Simulation summary

Q: What does B2GP-PLYP-D3(BJ)//ωB97X-D3(BJ) give for the gas-phase dissociative electron attachment e⁻ + Ti(O)H → TiO⁻ + H (remark: not checked against measurements)?
A: The thermochemical threshold Eth(0 K) is 1.32 eV.

Q: What does transition-state theory on optB88-vdW//r2SCAN+rVV10 give for the reaction Ru(chd)(CO)2* + H2 → Ru(chd)(CO)2(H2) (which leaves the surface) on amorphous SiO2 with 4.1 OH per nm², carrying the product of Ru(chd)(CO)3 → Ru(chd)(CO)2* + CO (1.45 nm² surface unit cell, gas-phase pressure of 10 Pa) (remark: not checked against measurements; a higher saddle may lie on the way; one patch of a glass that a learned potential made; the precursor's own reaction is doubtful; the slab has a lower form)?
A: The base-10 logarithm of the per-site net rate in s⁻¹ at 150 °C, assuming no competing reactions is 0.4, the base-10 logarithm of the per-site net rate in s⁻¹ at 250 °C, assuming no competing reactions is 1.7, the base-10 logarithm of the per-site net rate in s⁻¹ at 350 °C, assuming no competing reactions is 2.4 and the base-10 logarithm of the per-site net rate in s⁻¹ at 450 °C, assuming no competing reactions is 2.8.

Task: estimate the HSE06 on r2SCAN geometries result for Mg interstitial in a-MgSiO3 (energetically preferred site of each cell, arithmetic mean over cells) (remark: not checked against measurements; a learned potential made the glass; a charge between them is left out, as it didn't stay on the guest).
Answer: transition level (2+/0) above Ev 4.02 eV

Q: What does HSE06 on r2SCAN geometries give for an In atom (bonded to 6 O; 2.80 Å from the defect) at an O vacancy holding one H (charge -1; as H on metal; the missing O was bonded to 3 In and 1 Ga; nearest metals Ga at 1.7 Å, In at 1.8 Å, In at 2.5 Å, Ga at 3.6 Å and Ga at 3.7 Å) in amorphous In-Ga oxide (In:Ga = 1:1) (remark: such values missed their lab check, which had only other elements; a learned potential made the glass; metals trap two of the electrons, and in HSE06 such forms are almost never as stable as charge +1)?
A: The nuclear quadrupole interaction constant C_Q(¹¹⁵In) is -185 MHz.

Q: What does HSE06 on r2SCAN geometries give for a Ga atom (bonded to 4 O; 3.64 Å from the defect) at an O vacancy holding two H (charge 0; as two H on metals; the missing O was bonded to 1 Ga and 2 Zn; nearest metals Ga at 1.8 Å, Zn at 2.0 Å, Zn at 2.8 Å, In at 2.9 Å and Ga at 3.7 Å) in low-density a-InGaZnO4 model with ρ = 4.75 g·cm⁻³ (remark: such values missed their lab check; a learned potential made the glass)?
A: The ⁷¹Ga C_Q is -10.1 MHz.

Q: What does PBEsol ΔSCF on r2SCAN+rVV10 geometries give for a surface Al atom (bonded to 6 Al, and to Cl of the adsorbate; 0.3 Å above the adsorbate-free surface's top heavy atom) beside the adsorbed product of the step MoOCl4 → MoOCl3* + Cl* on pristine Al(111) (coverage = 0.91/nm2) (remark: its lab check passed, but had no case like this; the product may have lower forms)?
A: The Fermi-referenced Al 2p3/2 XPS binding energy calibrated to a single measured peak is 73.01 eV and the EB(Al 2p3/2) − EB(substrate Al 2p3/2) is 0.36 eV.

Q: What does r2SCAN+SOC give for NbAu2 (#191) (remark: not checked against measurements; the lattice has imaginary phonons at 295 K in one or more functionals)?
A: The areal ballistic conductance for transport normal to the (0001) plane is 0.613 ×10¹⁵ S/m², the areal ballistic conductance for transport normal to the (10-10) plane is 0.248 ×10¹⁵ S/m², the areal ballistic conductance for transport normal to the (11-20) plane is 0.255 ×10¹⁵ S/m², the areal ballistic conductance for transport normal to the (10-11) plane is 0.555 ×10¹⁵ S/m² and the ⟨G/A⟩ in the ballistic limit, averaged over all plane normals is 0.426 ×10¹⁵ S/m².

Q: What does r2SCAN meta-GGA give for a Zn atom (bonded to 4 O; 2.72 Å from the defect) at interstitial H (charge -1; as a hydroxyl; nearest metals In at 2.6 Å, In at 2.6 Å, Zn at 2.7 Å, Zn at 2.8 Å and Zn at 3.0 Å) in amorphous In-Ga-Zn-O (In:Ga:Zn = 2:1:2) (remark: such values missed their lab check; a learned potential made the glass; it may ionize in a larger cell; metals trap two of the electrons, and in HSE06 such forms are almost never as stable as charge +1; includes a lasting rearrangement of the glass)?
A: The ⁶⁷Zn quadrupole coupling C_Q (eQV_zz/h) is -23.6 MHz and the EFG asymmetry parameter η is 0.57.

Q: What does PBE0-D3(BJ)/SMD//B3LYP-D4 give for the H3PO4-assisted hydrolysis of the Si–F bond in Si(OH)3-F in aqueous solution (3 additional explicit H₂O, etchant at 1 mol L⁻¹, associative reaction path) (remark: this method missed its lab check)?
A: The ΔG(separated reactants → reactant complex) at 25 °C is 4.9 kJ/mol, the G_rel of the 1st TS (forming Si–O bond, 25 °C, zero at separated reactants) is 50.3 kJ/mol, the Gibbs free energy at 25 °C of adduct intermediate Int1 referenced to the infinitely separated reactants is 41.5 kJ/mol, the Gibbs energy ΔG of the 2nd intermediate (addition complex) relative to the infinitely separated reactants at 25 °C is 52.6 kJ/mol, the Gibbs energy ΔG at 25 °C of transition state 3 (silicon–fluorine bond cleavage accompanied by hydrogen transfer) referenced to infinitely separated reactants is 71.9 kJ/mol and the ΔGPC relative to isolated reactants (T = 25 °C) is 32.2 kJ/mol.

Q: What does LAK on r2SCAN geometries give for R3m InGaZnO4 with Nb substituted for 6.25% of the Zn atoms (7.7×10²⁰ cm⁻³) (Ga and Zn on separate crystal planes, periodically arranged neutral dopants, cell fixed to the undoped r2SCAN one, spin-orbit interaction omitted) (remark: not checked against measurements; dopant states pin the Fermi level, so the carrier count is an estimate)?
A: The Fermi level position with respect to the conduction band edge (EF − Ec) is 1.128 eV.

Task: estimate the dielectric-dependent range-separated hybrid r2SCAN result for Ga-for-B substitution in a suspended h-BN monolayer (remark: such values missed their lab check).
Answer: acceptor level (0/-) above Ev 5.60 eV and (0/-1) charge transition level relative to the vacuum level -2.24 eV

Task: estimate the DD-RSH-CAM result for Mg on Si's site in zinc-blende GeSi (F-43m).
Answer: d_min(Mg–Ge), q = 0 2.47 Å, distance of the Mg atom from the lattice site, charge 0 0.17 Å, d_min(Mg–Ge), q = -1 2.48 Å and distance of the Mg atom from the lattice site, charge -1 0.15 Å

Q: What does HSE06 hybrid DFT give for Ta3Be2 (#127) (structure optimized with r2SCAN)?
A: The ρλ along the a axis at constant λ is 12.1 ×10⁻¹⁶ Ω m², the ρλ along the c axis at constant λ is 6.81 ×10⁻¹⁶ Ω m² and the ρλ product (constant mean free path, from the direction-averaged conductivity) is 9.61 ×10⁻¹⁶ Ω m².

Q: What does r2SCAN meta-GGA give for P impurity at the Sigma 3 (111) symmetric tilt boundary about [1-10] in bcc Mo (segregation site: most open Mo, boundary area per solute atom = 0.69 nm²) (remark: this method missed its lab check)?
A: The energy change on moving the solute from a substitutional site in bulk Mo to the segregation site is -0.36 eV.

Q: What does r2SCAN meta-GGA give for substitutional Al in body-centered cubic Nb (remark: the same calculation in PBEsol missed its lab check)?
A: The defect relaxation volume is -2.5 Å3, the formation energy sensitivity to equibiaxial tensile strain in the (110) plane, ∂E_form/∂ε is 13 meV/% and the ∂E_form/∂ε for [100] uniaxial loading with free lateral relaxation, tensile strain positive is 8 meV/%.

Q: What does B2GP-PLYP-D3(BJ)//ωB97X-D3(BJ) give for the gas-phase dissociative ionization e⁻ + i-Si4H10 → Si(SiH3)3 + H⁺ + 2 e⁻ (remark: not checked against measurements)?
A: The thermochemical threshold Eth(0 K) is 17.06 eV.

Q: What does r2SCAN with HSE06 band edges give for Ru incorporated on the Hf sublattice in HfSiO4 (#141) (best-case growth conditions for incorporation, μ_Ru = -1.39 eV and μ_Hf = -9.45 eV with the elemental standard states as zero) (remark: an unsure finite-size correction; not checked against measurements)?
A: The formation energy in the -4 charge state with the Fermi level at the valence band maximum is 22.95 eV.

Task: estimate the PBE0-D3(BJ)//ωB97X-D3(BJ) result for dissociative electron ionisation of an isolated CH2Cl molecule giving neutral CH2, Cl⁺ and 2 outgoing electrons (remark: not checked against measurements).
Answer: thermochemical threshold Eth(0 K) 17.10 eV

Task: estimate the harmonic transition-state theory on rev-vdW-DF2 result for the reaction SiHCl2* → SiCl2* + H* on Sc/Si-terminated ScSi(010) (axes c < a < b) (remark: this method missed its lab check on barriers; the path may rise further; only an estimate, as no saddle converged; a reactant or product has no intact minimum; further bonds break past the saddle).
Answer: lg(k_rev/s⁻¹) at 300 °C, site-normalised, unit coverages 6.9

Q: What does r2SCAN+rVV10 give for a parallel bilayer of ZrS2 on H-MoTe2 sliding from AbA BcA to AbA CaB stacking (site order bottom to top, uppercase = anion, coherently strained layers) (remark: not checked against measurements)?
A: The in-plane lattice constant is 3.602 Å, the biaxial strain of the H-MoTe2 layer is 1.87 % and the biaxial lattice strain on ZrS2 is -2.03 %.

Task: estimate the rev-vdW-DF2 result for Al(Me-amd)(C2H5) adsorbed on Al/Rh-terminated RhAl(110) (Me-amd: N,N'-dimethylacetamidinate).
Answer: longest carbon-nitrogen bond length in the adsorbate 1.47 Å

Q: What does DFT (PBEsol) give for AlN (wurtzite), Be content 12.5% and Sn content 12.5% of cation sites (fully relaxed, single Al36Be6Sn6N48 SQS, single domain) (remark: not checked against measurements)?
A: The elastic stiffness C11 is 344 GPa, the elastic stiffness C12 is 126 GPa, the elastic stiffness C13 is 105 GPa, the elastic stiffness C33 is 322 GPa and the elastic stiffness C44 is 98 GPa.

Q: What does LAK on r2SCAN geometries give for an O atom (bonded to 4 In; 2.70 Å from the defect) at interstitial H (charge -1; as H on metal; nearest metals In at 1.8 Å, In at 1.9 Å, Zn at 2.9 Å, In at 3.0 Å and Zn at 3.4 Å) in non-crystalline In-Zn oxide of metal composition In:Zn = 2:1 (remark: such values missed their lab check; a learned potential made the glass; usually not the lowest form at this charge)?
A: The nuclear quadrupole coupling constant C_Q of ¹⁷O is 0.43 MHz.

Q: What does r2SCAN-D4//ωB97X-D3(BJ) give for the gas-phase dissociative ionization e⁻ + InMe3 → InMe2⁺ + CH3 + 2 e⁻ (remark: not checked against measurements)?
A: The thermochemical threshold Eth(0 K) is 8.31 eV.

Q: What does HSE06 ΔSCF on r2SCAN+rVV10 geometries give for a C atom (bonded to 3 H and N; C-N 1.46 Å) of intact adsorbed Zr(NMe2)4 on Si3N4 (amorphous, 4.3 NH2 + 4.3 NH per nm²) (coverage = 0.86/nm2) (remark: its lab check passed, but had no case like this; one small patch, and a learned potential made the glass; the surface is metastable, as it has a lower form; partly dissociated, with a bond stretched by over 18%; a bond of the surface opens)?
A: The C 1s binding energy (referenced to the vacuum level of the adsorbate-free surface, calibrated to one measured line) is 289.12 eV.

Q: What does harmonic transition-state theory on optB88-vdW//rev-vdW-DF2 give for CH3NH* → CH2NH* + H* on the Al-terminated Al3Ta(110) surface (remark: the same calculation in rev-vdW-DF2 missed its lab check on barriers)?
A: The base-10 logarithm of the forward reaction rate constant in s⁻¹ at 200 °C is -6.4, the base-10 logarithm of the forward reaction rate constant in s⁻¹ at 300 °C is -3.1, the base-10 logarithm of the forward reaction rate constant in s⁻¹ at 400 °C is -0.8 and the lg(k_rev/s⁻¹) at 300 °C, site-normalised, unit coverages is 6.9.

Task: estimate the DD-PBE0 on HSE06 geometries result for an Au–F defect pair (Au_Si–F_i) in c-Si (charge q = 0, electron spin 1, symmetry ≈ Cs) (remark: the ground state is unsure).
Answer: total net spin on gold atoms 0.25 electrons, total net spin on fluorine atoms 0.02 electrons and total net spin on silicon atoms 1.73 electrons

Task: estimate the PBEsol on HSE06 geometries result for a vacancy of Al in alpha-Al2O3 (R-3c) (charge 0, spin 3/2, about C3 symmetry, nucleus: O with 4 Al at 1.86 to 2.08 Å, 2.29 Å from the atom with the most spin, mean of 3 alike) (remark: the ground state is unsure).
Answer: isotropic part of the ¹⁷O hyperfine tensor -7.90 MHz, b(¹⁷O) in A∥ = a + 2b -8.27 MHz, eQV_zz/h at the ¹⁷O nucleus 3.26 MHz and local spin population from Voronoi analysis 0.151 electrons

Task: estimate the r2SCAN+rVV10 result for single Cr adatom on a free-standing pristine 1H-MoTe2 monolayer (remark: this method missed its lab check).
Answer: binding energy at the most stable site, relative to the free atom (positive = bound) 2.14 eV and ΔE at the most stable site vs. bulk Cr 1.61 eV

Task: estimate the optB88-vdW//rev-vdW-DF2 result for HI* → H* + I* on the Si-terminated PtSi(011) surface (b < a < c setting) (remark: the same calculation in rev-vdW-DF2 missed its lab check; the saddle is mainly another motion than the bond's breaking).
Answer: reaction barrier measured from the adsorbed reactant 0.01 eV and TS energy vs. gas-phase reactant -0.33 eV

Task: estimate the TASK on r2SCAN+rVV10 geometries result for a tetragonal BaTiO3(001) thin film (space group P4mm) with platinum (001) top and bottom electrodes shorted together (25 cation planes thick, ending in TiO2, fcc Pt strained to fit the film, abrupt single-domain model) (remark: the same calculation in r2SCAN+rVV10 missed its lab check; carriers spilled into the film in r2SCAN+rVV10, so barriers and fields reflect a pinned band edge, not the interface; includes any change in the interface's bonding).
Answer: change in electron Schottky barrier height on polarization reversal (P away from minus toward the electrode) 0.74 eV

Task: estimate the r2SCAN meta-GGA result for AlN (wurtzite), Mg content 16.7% and Si content 16.7% of cation sites ((0001) film, equibiaxial strain +3%, one SQS realization (Al32Mg8Si8N48), single polarization domain) (remark: not checked against measurements).
Answer: elastic stiffness C11 318 GPa, elastic stiffness C12 89 GPa, elastic stiffness C13 100 GPa, elastic stiffness C33 266 GPa and elastic stiffness C44 123 GPa